* product-side complex in the gas-phase protolytic ligand exchange ZrHF3 + H2 → ZrH2F2 + HF, singlet spin state: r²SCAN-D4//ωB97X-D3(BJ) (remark: not checked against measurements) enthalpy at 298 K relative to the separated reactants 194.3 kJ/mol
* the first transition state in the aqueous cleavage of the Si-O bond of Si-OH at a corner of the cube Si8O12, whose other corners bear H (a cluster model of SiO2) by water, 3 further explicit waters, in pure water, associative path; at this point: Si-O forms: ωB97M-V/SMD//B3LYP-D4 Si-O Wiberg bond order (bond to the leaving group) 0.73, intrinsic atomic orbital charge on the central Si 1.91 e, intrinsic atomic orbital charge on the leaving O -0.87 e, Si-O Wiberg bond order (forming bond) 0.23
* monoclinic HfO2 in P2_1/c, No. 14, S_O–Sr_Hf pair, O site (3 × Hf, 2.04–2.14 Å), q = +2: DFT-r2SCAN Bader charge of O (one atom 3.3 Å from the defect's centre) -1.37 e, Bader charge of O (one atom 3.4 Å from the defect's centre) -1.33 e, Bader charge of Hf (one atom 3.5 Å from the defect's centre) 2.59 e, Bader charge of Hf (one atom 3.7 Å from the defect's centre) 2.60 e, Bader charge of O (one atom 4.0 Å from the defect's centre, the lower in value of 2 sorts there) -1.33 e, Bader charge of O (one atom 4.0 Å from the defect's centre, the higher in value of 2 sorts there) -1.26 e
* reaction Mo(CH2CHCH2)Cp(CO)2* → Mo(CH2CHCH)Cp(CO)2* + H* on Mo(110) precovered with 9.1 CO per nm², surface cell area 1.75 nm²: optB88-vdW//rev-vdW-DF2 (remark: the same calculation in rev-vdW-DF2 missed its lab check on clean surfaces' barriers) activation barrier from the adsorbed reactant 0.55 eV, energy of the transition state less that on the clean surface, both relative to the gas 1.88 eV